DFT results

Ag4Y5La (P4/mmm)
functional: DFT-r2SCAN
net magnetic moment μ: 0.00 μB per atom

LaAsS4 (P2_1/m)
functional: rev-vdW-DF2
net magnetic moment μ: 0.00 μB per atom

OsCd8Hg3Te12 (P1)
functional: r²SCAN+rVV10
net magnetic moment μ: 0.00 μB per atom

Te2O3F2 (P-1)
functional: r²SCAN+D4
net magnetic moment μ: 0.00 μB per atom

schafarzikite-type ZnSb2O4
functional: DFT-HSE06
net magnetic moment μ: 0.00 μB per atom

Eu (Cmme)
functional: DFT-r2SCAN
net magnetic moment μ: 0.00 μB per atom

Fe2Y2Si2B (Cm)
functional: DFT-r2SCAN
net magnetic moment μ: 0.01 μB per atom

Sc2InS4 (C2/m)
functional: r²SCANh
net magnetic moment μ: 0.00 μB per atom

Nd2NCl2 (P-3m1)
functional: r²SCAN+rVV10
remark: 4f moments left out
net magnetic moment μ: 0.00 μB per atom

W8ScBa7O32 (P1)
functional: B3LYP
remark: the magnetic order is undecided
net magnetic moment μ: 0.02 μB per atom

ordered MoSe0.5S1.5 (P3m1)
functional: r²SCAN+D4
net magnetic moment μ: 0.00 μB per atom

V12O29 (C2/m)
functional: DFT-r2SCAN
remark: the magnetic order is undecided
net magnetic moment μ: 0.05 μB per atom

Mg2GeO4 (Fd-3m)
functional: r²SCAN+U
net magnetic moment μ: 0.00 μB per atom

HoNiGe (Pnma)
functional: DFT-r2SCAN
remark: 4f moments left out
net magnetic moment μ: 0.00 μB per atom

Be2PbTl2F8 (R-3m)
functional: r²SCAN+rVV10
net magnetic moment μ: 0.00 μB per atom

Ti8C4N3 (C2/m)
functional: DFT-r2SCAN
net magnetic moment μ: 0.00 μB per atom